Calculated properties

HSE06 predicts that a Hf$_{\mathrm{Co}}$ (q = 0) center in Hf$_{5}$Co$_{2}$Au (No. 140) (32-atom cell, from the pure elements) (remark: doubtful: it includes the strain energy of another functional's geometry) has a formation energy of 1.95 eV.
r2SCAN predicts that Ga substituting for Ge in Cu2GeTe3 (Cc) (1 in 6) has a lattice constant a of 7.311 Å, a lattice constant b of 12.68 Å, a lattice constant c of 7.336 Å, a mean distance from the doped site to its 4 nearest neighbours of 2.645 Å and a change in volume per atom of -0.401 %.
MS0 predicts that an Ag$_{\mathrm{Sc}}$ (q = 0) center in Cs$_{2}$ScAgF$_{6}$ (No. 225) (40-atom cell) has a net spin moment of the cell of 1.999 μB and a largest spin moment on one atom of 0.457 μB.
HSE06 gives a Zr$_{\mathrm{In}}$ center in indium vanadate-V (1 in 4) (remark: doubtful) a calculated widest gap near the Fermi level of 1.695 eV.